First-principles data

We ran RPBE ΔSCF on r²SCAN+rVV10 geometries on a Cu atom (in C10H14CuO4; bonded to 2 O and C, and to 3 Cu of the surface) of the adsorbed product of the step Cu(acac)2 → Cu(acac)* + acac* on pristine Cu(111) (coverage 1.14 per nm²) (remark: its lab check passed, but had no case like this; the product may have lower forms; less sure for a transition metal in a compound) and found that its core-level Cu 2p3/2 binding energy (from the Fermi level, calibrated to one measured line) is 931.88 eV and its core-level Cu 2p3/2 binding-energy shift (relative to the substrate's own line) is -0.93 eV.